- Ge•(Si₂Ge) dangling bond near the relaxed Si0.5Ge0.5(001)/SiO2 boundary, 0.5 Å into the Si0.5Ge0.5 from interface 2, total charge 0, reaction: Ge• + HF → Ge-F + H: RPBE (remark: one path at one site in one model; the released atom ends up bonded, not free; not checked against measurements) E_IS relative to neutral DB + HF(g) 0.33 eV, apparent reaction barrier measured from the isolated neutral dangling bond and gaseous HF 1.27 eV, final-state energy, E_FS, with the bare neutral dangling bond and HF in the gas phase as the energy zero 0.20 eV